cubic Y2O3 (space group Ia-3, cubic), N substituting for O paired with Ca substituting for Y (NO–CaY), charge -1, spin 1/2, on the Y site with 6 O at a mean 2.28 Å, about C1 symmetry, nucleus: Y with 5 O at 2.25 to 2.37 Å and 1 N at 2.30 Å, 2.3 Å from the atom with the most spin / HSE06 hybrid DFT (remark: the isotropic part lacks core polarization) / ⁸⁹Y principal hyperfine coupling constant (smallest in magnitude) 6.93 MHz / yttrium-89 principal hyperfine coupling of intermediate magnitude 8.09 MHz / ⁸⁹Y HFC principal value (largest in magnitude) 8.35 MHz
ordered Hf0.5Zr0.5O2 (space group Pc, monoclinic), Y substituting for Hf paired with Ga substituting for Hf (YHf–GaHf), polar orthorhombic phase, Hf and Zr in alternate (001) planes, charge -1, spin 1/2, about C1 symmetry, nucleus: Y with 7 O at 2.15 to 2.52 Å, part of the defect, 2.52 Å from the atom with the most spin / HSE06 hybrid DFT (remark: a lower, rearranged state exists; the isotropic part lacks core polarization) / ⁸⁹Y principal hyperfine coupling constant (smallest in magnitude) 0.73 MHz / yttrium-89 principal hyperfine coupling of intermediate magnitude 0.78 MHz / ⁸⁹Y HFC principal value (largest in magnitude) -2.75 MHz